hybrid DFT (HSE06) gives BaAgSeF in P4/nmm (+3% uniaxial strain along [100]) a calculated lowest direct band-gap energy E_dir of 2.141 eV, a ΔE vs. the undeformed cell of 4.310 meV per atom and a σ (uniaxial, tension positive) of 2.024 GPa.
hybrid DFT (HSE06) gives tetragonal Pb6CdTe7 in I4/mmm a calculated lowest direct band-gap energy E_dir of 1.239 eV.
RS-DDH gives trigonal MgTlBiCl6 in P312 (+2.4% equibiaxial strain in (11-20), other strain components zero) a calculated lowest direct band-gap energy E_dir of 5.654 eV.
r2SCAN+D3(BJ)+SOC predicts that rhombohedral Hf2PtSe6 in R-3 has a calculated lowest direct band-gap energy E_dir of 1.115 eV.
MN12-SX gives rhombohedral InGa5Sb6 in R3 a calculated lowest direct band-gap energy E_dir of 0.365 eV.
hybrid DFT (HSE06) gives ScAlN2 in P4/mmm (+1.2% biaxial strain in the (001) plane) a calculated lowest direct band-gap energy E_dir of 1.843 eV.
hybrid DFT (HSE06) predicts that tetragonal MgGa2SiN4 in I-42m (biaxially strained by +1.5% in the (001) plane) has a calculated lowest direct band-gap energy E_dir of 4.219 eV.
DFT (r2SCAN) predicts that tetragonal Li2TlAsTe4 in I-42m has a calculated lowest direct band-gap energy E_dir of 0.422 eV.
DFT (PBEsol) gives rhombohedral AgSiP in R3m a calculated lowest direct band-gap energy E_dir of 0.953 eV.
HSE06+D3(BJ) predicts that trigonal Hf2SnSSe5 in P3m1 has a calculated lowest direct band-gap energy E_dir of 1.685 eV, a direction-averaged hole mass m_h (harmonic mean) of 0.293 m_e, a G_H of 28.63 GPa, a VRH-averaged elastic modulus E of 70.05 GPa, a C11 of 133.3 GPa and a C12 of 27.98 GPa.
TPSSh gives monoclinic GaAlB2N4 in Cm (biaxially strained by -0.8% in the (100) plane) a calculated lowest direct band-gap energy E_dir of 4.901 eV.
DFT (r2SCAN) gives Bi2O2Se in I4/mmm (at 5 GPa) a calculated lowest direct band-gap energy E_dir of 1.955 eV.
sX-LDA gives orthorhombic Al2ZrO5 in Cmcm (biaxially strained by -0.5% in the (001) plane) a calculated lowest direct band-gap energy E_dir of 6.488 eV.
PBE0 gives zircon-type HfSiO4 a calculated lowest direct band-gap energy E_dir of 8.550 eV.
hybrid DFT (HSE06) predicts that tetragonal Zn2GeO4 in I-42m (lattice parameters set to Zn2SiO4 values) has a calculated lowest direct band-gap energy E_dir of 4.117 eV. In experiments on unstrained Zn2GeO4 (R-3), the band gap is 4.68 eV.
DD-r2SCANH predicts that orthorhombic Sr4SSe3 in Pmmm (lattice parameters set to Ba4SSe3 values) has a calculated lowest direct band-gap energy E_dir of 4.122 eV.
DFT (r2SCAN) gives SnO2 in Ama2 a calculated lowest direct band-gap energy E_dir of 2.956 eV. When SnO2 (P42/mnm) is measured, the band gap is 3.5 eV (n-type electrode).
DD-RSH-CAM gives Be2AsN3 in Cmc21 (at 10 GPa) a calculated lowest direct band-gap energy E_dir of 6.407 eV.
GLLB-SC predicts that triclinic SiGeN2O in P1 (biaxially strained by -0.75% in the (001) plane) has a calculated lowest direct band-gap energy E_dir of 6.119 eV.
LMBJ gives monoclinic GaAl3P3Sb in Cm a calculated lowest direct band-gap energy E_dir of 0.962 eV.
GW (G0W0@r2SCAN) predicts that orthorhombic BaScLiSSe2 in Cmcm (biaxially strained by -1% in the (100) plane) has a calculated lowest direct band-gap energy E_dir of 2.828 eV.
DD-r2SCANH gives tetragonal MgAl2Se4 in I-42m (biaxially strained by -1.5% in the (001) plane) a calculated lowest direct band-gap energy E_dir of 3.969 eV.
r2SCAN-L gives rhombohedral CsCaN3O6 in R3 a calculated lowest direct band-gap energy E_dir of 2.826 eV.
B3PW91 gives rhombohedral Mg2Zn3S5 in R3m (applied [1-100]–[11-20] shear of +3.38%) a calculated lowest direct band-gap energy E_dir of 3.763 eV.